Calculated properties

Crystal; Symmetry; System; Functional; Remark; Result
PtAl2; Fm-3m; Rh solute, chemical-potential range limited by precipitation of the pure elements or by vacancies forming spontaneously, without other compounds as competing phases; PBEsol on r2SCAN geometries; the same calculation in r2SCAN missed its lab check; "activation energy for Al-vacancy-mediated diffusion at equilibrium under Pt-rich conditions, referenced to the most stable site 2.34 eV; Al-rich equilibrium activation enthalpy of diffusion via V_Al, with its most stable site as the zero of energy 6.88 eV"
TiAl3; I4/mmm; Y solute, chemical-potential range limited by precipitation of the pure elements or by vacancies forming spontaneously, without other compounds as competing phases; PBEsol on r2SCAN geometries; the same calculation in r2SCAN missed its lab check; "activation energy for Al-vacancy-mediated diffusion at equilibrium under Ti-rich conditions, referenced to the most stable site 2.97 eV; Al-rich equilibrium activation enthalpy of diffusion via V_Al, with its most stable site as the zero of energy 5.44 eV"
RuAl; Pm-3m; dissolved Sb, rich limits set by the pure elements or spontaneous vacancies, ignoring other compounds; PBEsol on r2SCAN geometries; "the same calculation in r2SCAN missed its lab check; this route is in doubt"; "activation energy for Al-vacancy-mediated diffusion at equilibrium under Ru-rich conditions, referenced to the most stable site 5.69 eV; Al-rich equilibrium activation enthalpy of diffusion via V_Al, with its most stable site as the zero of energy 7.54 eV"
CuAl2; I4/mcm; Sc solute, chemical-potential range limited by precipitation of the pure elements or by vacancies forming spontaneously, without other compounds as competing phases; r²SCAN; "this method missed its lab check; this route is in doubt"; "activation energy for Al-vacancy-mediated diffusion at equilibrium under Cu-rich conditions, referenced to the most stable site 1.66 eV; Al-rich equilibrium activation enthalpy of diffusion via V_Al, with its most stable site as the zero of energy 1.90 eV"
Ru2Al3; I4/mmm; W solute, chemical-potential range limited by precipitation of the pure elements or by vacancies forming spontaneously, without other compounds as competing phases; optB86b-vdW on r2SCAN geometries; the same calculation in r2SCAN missed its lab check; "activation energy for Al-vacancy-mediated diffusion at equilibrium under Ru-rich conditions, referenced to the most stable site 3.14 eV; Al-rich equilibrium activation enthalpy of diffusion via V_Al, with its most stable site as the zero of energy 4.51 eV"
AuAl2; Fm-3m; Ge solute, chemical-potential range limited by precipitation of the pure elements or by vacancies forming spontaneously, without other compounds as competing phases; optB86b-vdW on r2SCAN geometries; the same calculation in r2SCAN missed its lab check; "activation energy for Al-vacancy-mediated diffusion at equilibrium under Au-rich conditions, referenced to the most stable site 1.74 eV; Al-rich equilibrium activation enthalpy of diffusion via V_Al, with its most stable site as the zero of energy 3.21 eV"
ScAl; Pm-3m; dissolved Fe, rich limits set by the pure elements or spontaneous vacancies, ignoring other compounds; r²SCAN; "this method missed its lab check; this route is in doubt"; "activation energy for Al-vacancy-mediated diffusion at equilibrium under Sc-rich conditions, referenced to the most stable site 3.26 eV; Al-rich equilibrium activation enthalpy of diffusion via V_Al, with its most stable site as the zero of energy 4.42 eV"